Computed values

At the DFT (r2SCAN) level, anti-K2NiF4-type K4OBr2 (remark: without LO-TO splitting) shows a maximum zone-center phonon frequency (no LO-TO splitting) of 289 cm⁻¹.
At the DFT (PBEsol) level, Au3Cd2 (I4/mmm) (keeping the Au3Ag2 lattice) (remark: without LO-TO splitting) shows a maximum zone-center phonon frequency (no LO-TO splitting) of 163 cm⁻¹.